Relaxed structures from a DFT study of interstitial Be at the Ga core of the 90° Shockley partial in GaSb (F-43m)

They can include metastable forms and reference structures, such as a clean host or a free molecule. Learned potentials proposed many of the starting structures, and made any amorphous part.

The defect in the dipole's cell (BeGa288Sb288), relaxed in r2SCAN:
577
Lattice="21.2393 -21.3152 0.0118 23.7565 21.3152 -0.032 0 0 17.3492" pbc="T T T"
Sb 22.111 -18.204 0.01
Ga 24.587 -17.302 0.01
Sb 16.974 -14.633 0.01
Sb 24.484 -14.648 0.007
Ga 19.484 -13.744 0.013
Ga 26.953 -13.721 0.004
Sb 11.884 -11.091 0.021
Sb 19.446 -11.082 0.009
Sb 26.921 -11.08 0
Ga 21.955 -10.199 0.005
Sb 29.427 -7.567 -0.006
Sb 21.986 -7.54 0.007
Ga 24.494 -6.651 0.002
Ga 31.918 -6.706 0.016
Ga 9.307 -6.617 0.018
Ga 16.991 -6.632 0.002
Sb 31.965 -4.055 0.015
Sb 17.128 -3.974 0.003
Sb 24.609 -3.991 0.003
Sb 9.216 -3.948 0.019
Ga 4.13 -3.115 0.012
Ga 27.119 -3.098 -0.007
Ga 19.67 -3.038 0.007
Ga 1.179 0.45 0.015
Ga 22.473 0.444 -0.008
Sb 8.273 3.101 0.005
Sb 22.854 3.092 0.005
Sb 38.348 3.065 0.005
Ga 18.075 4.036 0.037
Ga 25.372 4.005 -0.003
Ga 40.843 4.022 -0.01
Sb 33.099 6.605 0.023
Sb 18.087 6.671 0.009
Sb 25.502 6.662 -0.002
Ga 28.022 7.545 0.002
Ga 35.628 7.527 -0.005
Ga 20.564 7.562 0
Sb 13.129 10.177 -0.017
Sb 20.578 10.207 0.001
Sb 28.064 10.21 -0.002
Ga 15.615 11.04 0.024
Ga 23.062 11.104 -0.008
Ga 30.581 11.098 0.012
Sb 23.018 13.759 -0.011
Sb 30.556 13.769 -0.003
Ga 18.054 14.571 -0.016
Ga 25.507 14.648 -0.013
Sb 25.394 17.305 -0.021
Ga 20.398 18.183 -0.017
Sb 3.702 -0.465 0.062
Sb 19.946 -0.394 0.146
Ga 8.559 0.419 0.144
Ga 33.072 3.91 0.069
Sb 15.584 13.677 0.066
Ga 34.464 -3.265 0.187
Ga 15.214 0.649 0.287
Sb 34.981 -0.685 0.693
Ga 12.931 0.665 1.207
Sb 37.618 -0.657 1.919
Sb 13.262 -3.845 2.01
Sb 11.943 3.206 2.015
Sb 30.627 -11.104 2.143
Ga 13.185 -6.54 2.094
Ga 15.9 -2.982 2.142
Sb 31.101 -0.499 2.121
Sb 23.722 -0.434 2.149
Ga 26.271 0.457 2.092
Ga 42.502 0.472 2.141
Ga 7.016 4.047 2.128
Ga 14.401 4.143 2.131
Ga 9.413 7.585 2.096
Ga 24.113 18.195 2.148
Sb 18.384 -18.191 2.179
Ga 20.873 -17.29 2.182
Sb 20.751 -14.638 2.177
Sb 28.185 -14.629 2.157
Ga 15.658 -13.789 2.18
Ga 23.243 -13.75 2.174
Sb 15.654 -11.101 2.172
Sb 23.201 -11.096 2.17
Ga 33.128 -10.294 2.158
Ga 10.625 -10.157 2.193
Ga 18.179 -10.2 2.18
Ga 25.691 -10.202 2.171
Sb 33.114 -7.667 2.164
Sb 25.716 -7.551 2.169
Sb 10.642 -7.456 2.179
Sb 18.219 -7.528 2.186
Ga 28.209 -6.674 2.161
Ga 20.746 -6.642 2.177
Sb 5.427 -3.989 2.194
Sb 20.862 -3.983 2.181
Sb 28.302 -4.018 2.162
Ga 38.002 -3.273 2.167
Ga 30.796 -3.158 2.186
Ga 7.93 -3.052 2.225
Ga 23.389 -3.083 2.166
Sb 16.617 -0.407 2.24
Ga 4.93 0.443 2.229
Be 18.938 0.454 2.203
Sb 19.162 2.936 2.167
Sb 4.575 3.099 2.169
Sb 26.637 3.104 2.151
Ga 36.932 3.862 2.167
Ga 21.601 3.969 2.167
Ga 29.205 3.965 2.16
Sb 21.76 6.63 2.165
Sb 29.297 6.641 2.162
Sb 36.886 6.572 2.156
Sb 14.368 6.756 2.164
Ga 24.253 7.545 2.165
Ga 31.841 7.506 2.205
Ga 16.869 7.558 2.172
Sb 16.862 10.19 2.187
Sb 24.298 10.207 2.165
Sb 31.871 10.203 2.178
Ga 19.337 11.086 2.169
Ga 26.801 11.102 2.164
Sb 19.29 13.732 2.169
Sb 26.774 13.764 2.16
Ga 21.762 14.634 2.16
Ga 29.279 14.665 2.166
Sb 21.647 17.287 2.15
Sb 23.762 20.854 2.161
Ga 35.589 -6.821 2.275
Sb 34.287 3.009 2.291
Sb 35.559 -4.19 2.375
Sb 7.48 -0.407 2.432
Ga 10.459 0.79 2.539
Ga 33.546 0.443 2.61
Sb 12.752 -0.397 3.895
Ga 12.072 -2.995 4.221
Sb 41.219 -0.464 4.247
Ga 29.87 0.445 4.243
Ga 38.646 0.452 4.203
Ga 10.693 4.144 4.241
Sb 24.479 -14.653 4.344
Sb 16.97 -14.647 4.343
Ga 19.482 -13.756 4.344
Ga 26.958 -13.767 4.34
Sb 19.449 -11.096 4.341
Sb 26.908 -11.123 4.336
Ga 29.389 -10.255 4.319
Ga 14.396 -10.152 4.329
Ga 21.957 -10.209 4.34
Sb 21.99 -7.551 4.337
Sb 29.382 -7.623 4.328
Sb 14.418 -7.458 4.303
Ga 31.882 -6.853 4.332
Ga 24.493 -6.653 4.335
Ga 16.964 -6.594 4.349
Sb 31.881 -4.236 4.329
Sb 24.608 -3.998 4.328
Ga 27.111 -3.107 4.326
Ga 19.634 -3.021 4.338
Sb 27.382 -0.454 4.3
Sb 19.924 -0.374 4.273
Ga 22.489 0.442 4.349
Ga 1.209 0.46 4.347
Ga 15.274 0.452 4.333
Sb 15.487 3.117 4.297
Sb 22.868 3.093 4.321
Sb 38.317 3.097 4.32
Sb 8.227 3.232 4.315
Ga 17.993 3.966 4.288
Ga 25.388 4 4.32
Ga 40.84 4.008 4.308
Sb 18.053 6.622 4.333
Sb 25.517 6.665 4.326
Sb 10.665 6.762 4.256
Ga 20.535 7.529 4.328
Ga 35.629 7.511 4.335
Ga 13.147 7.6 4.335
Ga 28.038 7.558 4.325
Sb 13.128 10.221 4.338
Sb 20.564 10.181 4.332
Sb 28.088 10.232 4.327
Ga 23.047 11.088 4.333
Ga 30.61 11.143 4.336
Sb 23.007 13.744 4.33
Sb 30.618 13.832 4.326
Ga 18.055 14.595 4.347
Ga 25.494 14.635 4.326
Sb 25.373 17.291 4.32
Ga 20.405 18.2 4.315
Sb 22.12 -18.201 4.353
Ga 24.595 -17.3 4.353
Sb 11.885 -11.103 4.354
Ga 9.386 -6.499 4.354
Sb 39.214 -4.073 4.362
Sb 17.067 -3.924 4.354
Sb 9.398 -3.783 4.355
Ga 4.099 -3.123 4.355
Sb 3.705 -0.467 4.376
Sb 30.435 3.062 4.356
Sb 33.093 6.594 4.405
Ga 15.629 11.03 4.365
Sb 15.605 13.656 4.406
Ga 34.291 -3.292 4.54
Ga 33.055 3.897 4.466
Ga 8.751 0.648 4.677
Sb 33.802 -0.698 5.063
Ga 11.09 0.624 5.738
Sb 31.153 -0.672 6.26
Sb 37.663 -0.504 6.437
Ga 42.471 0.458 6.428
Sb 11.832 3.133 6.372
Sb 18.356 -18.201 6.515
Ga 20.853 -17.303 6.519
Sb 20.739 -14.648 6.518
Sb 28.193 -14.618 6.52
Ga 23.235 -13.764 6.516
Ga 15.705 -13.737 6.511
Sb 15.677 -11.066 6.494
Sb 23.191 -11.109 6.512
Sb 30.633 -11.101 6.487
Ga 33.123 -10.256 6.519
Ga 10.623 -10.166 6.521
Ga 18.199 -10.188 6.506
Ga 25.681 -10.22 6.503
Sb 25.698 -7.572 6.504
Sb 33.111 -7.63 6.529
Sb 10.634 -7.468 6.521
Sb 18.235 -7.526 6.499
Ga 28.191 -6.712 6.499
Ga 20.757 -6.637 6.499
Ga 13.17 -6.548 6.49
Sb 28.254 -4.07 6.5
Sb 5.424 -4.006 6.51
Sb 20.878 -3.98 6.485
Sb 13.224 -3.854 6.483
Ga 30.742 -3.274 6.477
Ga 37.96 -3.17 6.51
Ga 7.92 -3.057 6.515
Ga 23.407 -3.094 6.5
Ga 15.827 -2.999 6.54
Sb 23.74 -0.448 6.497
Ga 18.72 0.434 6.518
Ga 26.249 0.475 6.487
Sb 4.599 3.117 6.506
Sb 19.141 3.085 6.498
Sb 26.617 3.118 6.499
Ga 14.32 4.004 6.471
Ga 21.648 3.98 6.488
Ga 29.166 4.002 6.495
Ga 37.039 3.991 6.527
Ga 7.05 4.061 6.521
Sb 21.763 6.643 6.498
Sb 14.34 6.651 6.486
Sb 29.281 6.667 6.504
Sb 36.952 6.66 6.502
Ga 16.833 7.51 6.502
Ga 24.263 7.543 6.495
Ga 31.817 7.544 6.54
Ga 9.429 7.58 6.451
Sb 16.848 10.155 6.529
Sb 24.303 10.204 6.498
Sb 31.86 10.226 6.514
Ga 19.329 11.053 6.502
Ga 26.806 11.094 6.496
Sb 19.297 13.699 6.5
Sb 26.773 13.756 6.492
Ga 21.759 14.639 6.497
Ga 29.278 14.65 6.49
Sb 21.649 17.298 6.489
Ga 24.119 18.204 6.49
Sb 23.773 20.865 6.478
Ga 35.597 -6.806 6.58
Sb 35.566 -4.176 6.648
Sb 7.336 -0.442 6.64
Ga 4.853 0.457 6.553
Sb 34.52 3.062 6.635
Sb 16.095 -0.341 6.717
Ga 35.235 0.488 6.944
Sb 11.066 -0.431 8.243
Ga 30.135 0.448 8.541
Sb 14.448 -7.509 8.638
Ga 11.717 -3.024 8.561
Sb 27.55 -0.458 8.587
Sb 41.373 -0.467 8.634
Ga 38.893 0.438 8.56
Sb 30.474 3.09 8.634
Ga 10.697 4.087 8.562
Sb 10.656 6.712 8.61
Ga 13.141 7.556 8.649
Sb 22.122 -18.204 8.686
Ga 24.598 -17.306 8.686
Sb 24.489 -14.65 8.683
Sb 16.974 -14.632 8.686
Ga 19.484 -13.744 8.688
Ga 26.958 -13.723 8.678
Sb 11.883 -11.092 8.694
Sb 19.446 -11.083 8.682
Sb 26.923 -11.081 8.674
Ga 14.407 -10.187 8.667
Ga 21.955 -10.198 8.678
Ga 29.413 -10.209 8.657
Sb 29.427 -7.565 8.67
Sb 21.985 -7.538 8.675
Ga 24.495 -6.655 8.676
Ga 31.919 -6.707 8.69
Ga 9.303 -6.627 8.694
Ga 16.988 -6.639 8.67
Sb 31.964 -4.056 8.689
Sb 39.204 -4.103 8.655
Sb 9.213 -3.963 8.697
Sb 17.111 -3.979 8.662
Sb 24.613 -3.995 8.672
Ga 4.144 -3.102 8.693
Ga 19.666 -3.101 8.668
Ga 27.122 -3.099 8.666
Sb 20.014 -0.455 8.654
Ga 1.224 0.452 8.709
Ga 22.53 0.453 8.651
Sb 8.277 3.11 8.665
Sb 22.862 3.101 8.667
Sb 38.348 3.066 8.682
Sb 15.535 3.232 8.677
Ga 33.072 3.91 8.743
Ga 18.017 4.049 8.665
Ga 25.383 4.007 8.669
Ga 40.844 4.023 8.667
Sb 33.099 6.605 8.697
Sb 18.076 6.682 8.678
Sb 25.503 6.665 8.671
Ga 28.023 7.545 8.676
Ga 35.628 7.527 8.668
Ga 20.56 7.561 8.668
Sb 13.13 10.181 8.657
Sb 20.578 10.208 8.675
Sb 28.064 10.209 8.673
Ga 15.616 11.039 8.697
Ga 23.063 11.106 8.666
Ga 30.58 11.095 8.687
Sb 15.585 13.676 8.74
Sb 23.023 13.763 8.665
Sb 30.554 13.765 8.67
Ga 18.054 14.571 8.66
Ga 25.514 14.656 8.663
Sb 25.406 17.314 8.656
Ga 20.398 18.182 8.66
Sb 3.77 -0.446 8.77
Ga 8.598 0.436 8.776
Ga 34.462 -3.267 8.862
Ga 14.964 0.671 8.995
Sb 34.975 -0.686 9.367
Ga 12.682 0.662 10.02
Sb 37.61 -0.658 10.595
Sb 13.237 -3.861 10.685
Sb 11.892 3.152 10.699
Sb 28.194 -14.624 10.831
Ga 23.246 -13.75 10.849
Sb 15.652 -11.099 10.846
Sb 23.201 -11.094 10.845
Sb 30.63 -11.102 10.819
Ga 33.13 -10.291 10.834
Ga 25.693 -10.205 10.847
Sb 33.115 -7.665 10.84
Sb 25.716 -7.553 10.844
Ga 20.745 -6.654 10.849
Ga 28.209 -6.673 10.837
Ga 13.178 -6.549 10.772
Sb 28.302 -4.017 10.837
Ga 37.999 -3.272 10.841
Ga 23.399 -3.095 10.839
Ga 15.871 -3.045 10.813
Sb 31.097 -0.499 10.797
Sb 23.741 -0.446 10.815
Ga 26.287 0.458 10.762
Ga 42.509 0.475 10.816
Sb 4.596 3.101 10.845
Sb 19.161 3.1 10.843
Sb 26.644 3.105 10.823
Ga 36.93 3.863 10.842
Ga 21.658 3.997 10.841
Ga 29.211 3.966 10.833
Ga 7.032 4.054 10.801
Ga 14.302 4.147 10.807
Sb 29.299 6.641 10.836
Sb 36.884 6.573 10.831
Sb 21.769 6.654 10.84
Sb 14.362 6.756 10.843
Ga 9.421 7.587 10.773
Ga 16.858 7.557 10.848
Ga 24.266 7.559 10.84
Sb 24.306 10.219 10.839
Ga 19.336 11.085 10.844
Ga 26.81 11.114 10.839
Sb 19.291 13.731 10.843
Sb 26.786 13.778 10.835
Ga 21.764 14.635 10.835
Ga 29.294 14.681 10.842
Sb 21.651 17.288 10.825
Ga 24.118 18.196 10.823
Sb 23.773 20.855 10.835
Sb 18.389 -18.189 10.854
Ga 20.88 -17.29 10.857
Sb 20.754 -14.637 10.852
Ga 15.656 -13.788 10.854
Ga 10.624 -10.162 10.869
Ga 18.178 -10.203 10.853
Sb 10.638 -7.464 10.856
Sb 18.216 -7.532 10.856
Ga 35.589 -6.822 10.95
Sb 5.453 -3.969 10.87
Sb 20.871 -3.993 10.852
Ga 30.796 -3.158 10.861
Ga 7.961 -3.025 10.909
Sb 16.426 -0.43 10.9
Ga 18.922 0.445 10.869
Ga 5.077 0.458 10.925
Ga 31.842 7.505 10.879
Sb 16.86 10.189 10.862
Sb 31.87 10.201 10.853
Sb 35.558 -4.191 11.049
Sb 34.286 3.009 10.966
Sb 7.668 -0.363 11.107
Ga 33.542 0.443 11.285
Sb 12.682 -0.379 12.558
Ga 12.085 -2.973 12.907
Sb 41.212 -0.465 12.913
Ga 29.867 0.445 12.92
Ga 38.641 0.453 12.873
Sb 15.456 3.101 12.947
Ga 10.683 4.108 12.895
Sb 10.663 6.734 12.926
Sb 22.129 -18.201 13.026
Ga 24.605 -17.302 13.027
Sb 24.483 -14.654 13.018
Sb 16.97 -14.646 13.016
Ga 19.482 -13.755 13.017
Ga 26.962 -13.77 13.015
Sb 11.884 -11.104 13.03
Sb 19.448 -11.094 13.016
Sb 26.91 -11.125 13.012
Ga 29.391 -10.256 12.995
Ga 14.395 -10.153 13.006
Ga 21.956 -10.206 13.015
Sb 29.382 -7.624 13.004
Sb 14.415 -7.458 12.981
Sb 21.988 -7.547 13.016
Ga 31.882 -6.853 13.008
Ga 24.492 -6.655 13.01
Ga 16.966 -6.608 13.023
Ga 9.389 -6.5 13.033
Sb 31.88 -4.236 13.004
Sb 39.213 -4.074 13.035
Sb 24.61 -4 13.006
Sb 17.061 -3.939 13.03
Sb 9.416 -3.788 13.035
Ga 4.112 -3.117 13.026
Ga 19.638 -3.084 13.021
Ga 27.112 -3.107 13.002
Sb 3.758 -0.457 13.03
Sb 27.378 -0.453 12.981
Ga 15.174 0.434 13.049
Ga 22.564 0.45 13.024
Ga 1.245 0.461 13.006
Sb 22.881 3.103 13.004
Sb 30.435 3.061 13.032
Sb 38.317 3.099 12.993
Sb 8.214 3.228 13.005
Ga 17.947 3.979 13.011
Ga 25.403 4.004 12.995
Ga 40.84 4.01 12.98
Sb 18.046 6.633 13.014
Sb 25.521 6.669 13.001
Ga 20.535 7.528 13.009
Ga 35.628 7.51 13.011
Ga 13.137 7.596 13.01
Ga 28.042 7.561 13
Sb 13.124 10.218 13.015
Sb 20.564 10.181 13.007
Sb 28.09 10.234 13.001
Ga 15.626 11.024 13.042
Ga 23.049 11.09 13.008
Ga 30.612 11.144 13.011
Sb 23.011 13.747 13.004
Sb 30.622 13.833 13.003
Ga 18.053 14.593 13.021
Ga 25.5 14.641 13.001
Sb 25.383 17.297 12.993
Ga 20.404 18.199 12.987
Sb 20.021 -0.441 13.088
Ga 33.054 3.896 13.141
Sb 33.093 6.593 13.081
Sb 15.604 13.652 13.082
Ga 34.29 -3.292 13.215
Ga 8.773 0.659 13.384
Sb 33.801 -0.698 13.738
Ga 11.067 0.669 14.358
Sb 31.151 -0.672 14.937
Sb 11.836 3.144 15.047
Sb 37.662 -0.504 15.109
Ga 42.469 0.458 15.085
Ga 14.327 4.002 15.133
Ga 9.431 7.57 15.115
Sb 23.769 20.863 15.123
Sb 18.356 -18.201 15.186
Ga 20.853 -17.303 15.19
Sb 20.738 -14.647 15.19
Sb 28.192 -14.62 15.202
Ga 23.234 -13.762 15.187
Ga 15.705 -13.737 15.185
Sb 15.678 -11.066 15.17
Sb 23.19 -11.107 15.186
Sb 30.634 -11.109 15.162
Ga 33.121 -10.257 15.195
Ga 10.624 -10.165 15.198
Ga 18.2 -10.188 15.183
Ga 25.681 -10.22 15.177
Sb 25.698 -7.571 15.181
Sb 33.11 -7.63 15.204
Sb 10.638 -7.467 15.198
Sb 18.235 -7.526 15.179
Ga 28.191 -6.711 15.174
Ga 20.756 -6.638 15.185
Ga 13.173 -6.542 15.172
Sb 28.253 -4.069 15.177
Sb 5.425 -4.006 15.184
Sb 20.878 -3.98 15.189
Sb 13.225 -3.847 15.167
Ga 30.741 -3.273 15.153
Ga 37.96 -3.17 15.183
Ga 7.921 -3.057 15.18
Ga 23.407 -3.093 15.176
Ga 15.836 -3.024 15.231
Sb 23.739 -0.447 15.203
Ga 4.852 0.455 15.239
Ga 26.248 0.476 15.173
Sb 4.596 3.115 15.19
Sb 19.151 3.087 15.179
Sb 26.617 3.119 15.18
Ga 21.656 3.982 15.175
Ga 29.166 4.003 15.171
Ga 37.039 3.991 15.201
Ga 7.046 4.059 15.202
Sb 14.342 6.65 15.157
Sb 21.767 6.644 15.176
Sb 29.282 6.668 15.18
Sb 36.952 6.66 15.177
Ga 16.834 7.51 15.191
Ga 24.265 7.544 15.171
Ga 31.818 7.544 15.216
Sb 16.849 10.154 15.208
Sb 24.304 10.204 15.173
Sb 31.862 10.226 15.19
Ga 19.329 11.053 15.177
Ga 26.808 11.094 15.171
Sb 19.297 13.699 15.174
Sb 26.775 13.756 15.167
Ga 21.759 14.638 15.17
Ga 29.28 14.649 15.166
Sb 21.647 17.297 15.161
Ga 24.117 18.203 15.159
Ga 35.597 -6.807 15.254
Sb 35.566 -4.176 15.322
Sb 7.337 -0.441 15.313
Sb 16.172 -0.372 15.347
Ga 18.772 0.434 15.283
Sb 34.52 3.062 15.31
Ga 35.235 0.488 15.618
Sb 11.092 -0.393 16.91
Ga 30.133 0.449 17.218
Ga 38.897 0.437 17.229
Ga 10.687 4.086 17.224
Ga 14.408 -10.187 17.343
Ga 29.412 -10.211 17.328
Sb 14.453 -7.508 17.314
Sb 39.204 -4.103 17.328
Ga 11.727 -3.004 17.257
Sb 27.549 -0.457 17.27
Sb 41.379 -0.466 17.3
Sb 30.473 3.091 17.311
Sb 15.584 3.24 17.324
Sb 10.654 6.711 17.285
Ga 13.142 7.55 17.32
